DFT results

orthorhombic Al2STe2 (space group No. 44) / SCAN / electron effective mass: 0.37 m_e
tetragonal Ga7N2P5 (space group No. 119) / DFT (PBEsol) / electron effective mass: 0.08 m_e
triclinic C22H18O2 (space group No. 2), P = 2 GPa / r2SCAN+D3(BJ) (remark: doubtful) / electron effective mass: 5.14 m_e
K2NiF4-type Ca2O4Si / r2SCAN meta-GGA / electron effective mass: 0.62 m_e
monoclinic O2Zr / HLE17 / electron effective mass: 1.84 m_e
triclinic C12H10Cl2HgN2O4 (space group No. 2), P = 1 GPa / rVV10 (remark: doubtful) / electron effective mass: 3.82 m_e
tetragonal GaN4PZn2 (space group No. 82) / DFT (PBEsol) / electron effective mass: 0.30 m_e
Ba2LaSbO6 (space group R-3), -1% biaxial strain in the (0001) plane / rSCAN / electron effective mass: 0.68 m_e